Within r2SCAN, an O atom (bonded to 1 In and 3 Ga; to 1 In and 2 Ga without the defect; 2.72 Å from the defect) at interstitial H (charge -1; as H on metal; nearest metals Ga at 1.7 Å, Zn at 1.8 Å, Ga at 2.9 Å, Zn at 2.9 Å and Ga at 3.2 Å) in InGaZnO4 in the amorphous phase (remark: not checked against measurements; a learned potential made the glass; usually not the lowest form at this charge; without the cell's charged background, about 0.2 eV higher per unit of positive charge; with the core hole its sign may differ) is found to have an initial-state O 1s binding-energy shift (relative to its element's mean in the defect-free film) of -0.23 eV and an initial-state O 1s binding-energy shift (relative to the same atom without the defect) of -0.07 eV.